At the DFT-PBEsol level, Pd5Au (No. 12) shows a near-Fermi-level density of states (DOS, window half-width ≈ 0.2 eV) of 1.853 states/eV per atom.